Calculated properties

Q: What does r2SCAN give for In₄N₂AsSb (space group P4̄m2, tetragonal) (uniaxial ε_[100] = +1.5%, ε_⊥ = 0)?
A: The avg. NN distance r_NN is 2.371 Å, the minimum first-shell distance around As is 2.585 Å and the maximum first-shell As–neighbour separation r_max is 2.588 Å.

Task: estimate the r2SCAN result for YNi₂B₂ (space group Fddd, orthorhombic) (uniaxial ε_[001] = +2%, ε_⊥ = 0).
Answer: avg. NN distance r_NN 2.131 Å, minimum first-shell distance around Y 2.850 Å and maximum first-shell Y–neighbour separation r_max 3.586 Å

Q: What does r²SCAN+rVV10 give for Ge₃SiC₄ (space group P6̄m2, hexagonal) (uniaxial ε_[112̄0] = +2%, ε_⊥ = 0)?
A: The avg. NN distance r_NN is 1.849 Å, the minimum first-shell distance around Si is 1.846 Å and the maximum first-shell Si–neighbour separation r_max is 1.862 Å.

Q: What does HSE06 give for Cs₃NbO₄ (space group I4̄2m, tetragonal) (with the lattice vectors of Rb₃NbO₄)?
A: The avg. NN distance r_NN is 2.206 Å and the mean distance between the cesium site and the 4 closest atoms is 2.824 Å.

Q: What does PBEsol give for Hf₃Mo₂C₂N₃ (space group R3m, rhombohedral) (with the lattice vectors of Hf₃Cr₂C₂N₃)?
A: The avg. NN distance r_NN is 2.170 Å and the mean distance between the molybdenum site and the 6 closest atoms is 2.150 Å.

Task: estimate the PBEsol result for FeRh₂S₄ (space group P1̄, triclinic) (with the lattice vectors of FeRh₂Se₄).
Answer: avg. NN distance r_NN 2.394 Å and mean radius of the first coordination shell around the sulfur site 2.445 Å

Task: estimate the PBEsol result for CoPt₃Ni₄ (space group Imm2, orthorhombic) (+2% biaxial (100) strain at constant perpendicular cell length).
Answer: avg. NN distance r_NN 2.555 Å, minimum first-shell distance around Pt 2.554 Å and maximum first-shell Pt–neighbour separation r_max 2.742 Å

Task: estimate the r2SCAN result for TiAlO₃ (space group R3̄, rhombohedral) (+1.5% biaxial (0001) strain at constant perpendicular cell length).
Answer: avg. NN distance r_NN 1.906 Å, minimum first-shell distance around Al 1.874 Å and maximum first-shell Al–neighbour separation r_max 1.998 Å

Q: What does r2SCAN give for Mn₃Fe₂Pd (space group P3m1, trigonal) (with the lattice vectors of Mn₃Fe₂Ni) (remark: doubtful: a control may not isolate what it is meant to, or may not be quite as described)?
A: The avg. NN distance r_NN is 2.581 Å and the mean distance between the palladium site and the 12 closest atoms is 2.638 Å.

Task: estimate the HSE06+D3 result for C₄H₁₂I₆O₄Ta₂ (space group P1̄, triclinic) (with the lattice vectors of C₄H₁₂Br₆O₄Ta₂).
Answer: avg. NN distance r_NN 1.535 Å and mean radius of the first coordination shell around the iodine site 2.730 Å

Q: What does HSE06 give for gamma-Si₃N₄ (space group Fd3̄m, cubic) (uniaxial ε_[110] = +1.6%, ε_⊥ = 0)?
A: The avg. NN distance r_NN is 1.805 Å, the minimum first-shell distance around N is 1.771 Å and the maximum first-shell N–neighbour separation r_max is 1.886 Å.

Task: estimate the r2SCAN result for Mg4La2AuAg (space group Amm2) (+3.6% biaxial strain in the (010) plane, other dimensions held).
Answer: avg. NN distance r_NN 2.940 Å, minimum first-shell distance around Ag 2.868 Å and maximum first-shell Ag–neighbour separation r_max 3.328 Å

Q: What does HSE06+D3 give for NbS3-I (space group P-1) (+1.6% biaxial strain in the (001) plane, other dimensions held)?
A: The avg. NN distance r_NN is 2.231 Å, the minimum first-shell distance around S is 1.989 Å and the maximum first-shell S–neighbour separation r_max is 2.681 Å.

Task: estimate the r2SCAN result for Hg₄Zn₃Se₂Te₅ (space group R3m, rhombohedral) (strained +1.5% in shear between [11̄00] and [0001]).
Answer: avg. NN distance r_NN 2.658 Å, minimum first-shell distance around Hg 2.650 Å and maximum first-shell Hg–neighbour separation r_max 2.833 Å

Q: What does r2SCAN give for CaAuO₂ (space group Cmmm, orthorhombic) (remark: doubtful: two programs disagree under PBEsol)?
A: The avg. NN distance r_NN is 2.157 Å.

Q: What does PBEsol give for MnPtCuAl (space group F4̄3m, cubic) (noncollinear tetrahedral spin configuration)?
A: The avg. NN distance r_NN is 2.596 Å.

Q: What does r2SCAN give for CaCuO2 (space group Cmmm) (+1.5% uniaxial strain along [001], other dimensions held)?
A: The avg. NN distance r_NN is 2.063 Å, the minimum first-shell distance around O is 1.932 Å and the maximum first-shell O–neighbour separation r_max is 1.951 Å.

Task: estimate the HSE06 result for HfO₂ (space group Pca2₁, orthorhombic) (strained +2.25% in shear between [010] and [001]).
Answer: avg. NN distance r_NN 2.062 Å, minimum first-shell distance around Hf 2.027 Å and maximum first-shell Hf–neighbour separation r_max 2.262 Å

Q: What does HSE06 give for Zn₄S₂SeTe (space group Pm, monoclinic) (-2.4% biaxial (001) strain at constant perpendicular cell length)?
A: The avg. NN distance r_NN is 2.365 Å, the minimum first-shell distance around Se is 2.392 Å and the maximum first-shell Se–neighbour separation r_max is 2.451 Å.

Task: estimate the PBEsol result for Ni₄Sn (space group R3̄m, rhombohedral) (with the lattice vectors of Cu₄Sn).
Answer: avg. NN distance r_NN 2.561 Å and mean radius of the first coordination shell around the nickel site 2.673 Å

Q: What does r²SCAN+rVV10 give for In₂CuGeO₅ (space group P3m1, trigonal) (with the lattice vectors of Sc₂CuGeO₅)?
A: The avg. NN distance r_NN is 2.107 Å and the mean distance between the indium site and the 3 closest atoms is 2.041 Å.

Q: What does HSE06 give for AuVF₆ (space group R3̄, rhombohedral) (uniaxial ε_[0001] = +3%, ε_⊥ = 0)?
A: The avg. NN distance r_NN is 1.871 Å, the minimum first-shell distance around Au is 2.491 Å and the maximum first-shell Au–neighbour separation r_max is 2.491 Å.

Q: What does PBEsol give for Ti₃NbRu₂ (space group P4/mmm, tetragonal) (with the lattice vectors of Ti₃NbCo₂)?
A: The avg. NN distance r_NN is 2.610 Å and the mean distance between the ruthenium site and the 13 closest atoms is 2.745 Å.

Q: What does r2SCAN give for V₂CrRuN₄ (space group P3m1, trigonal) (uniaxial ε_[11̄00] = -3.6%, ε_⊥ = 0)?
A: The avg. NN distance r_NN is 2.007 Å, the minimum first-shell distance around N is 1.967 Å and the maximum first-shell N–neighbour separation r_max is 2.155 Å.